First-principles data

DFT-PBEsol run on Cs₂GeF₂Br₂Cl₂ in Fmmm (remark: doubtful: the cell and its end members may not have kept one structure) finished: alloy formation enthalpy from the I4/mmm parent compounds Cs₂GeF₂Cl₄ and Cs₂GeF₂Br₄ = 1.717 meV/atom
rMS-RPBEl run on Cs2GeF2Br3Cl in Fmm2 (remark: doubtful: it includes the strain energy of another functional's geometry) finished: alloy formation enthalpy from the I4/mmm parent compounds Cs₂GeF₂Cl₄ and Cs₂GeF₂Br₄ = 1.024 meV/atom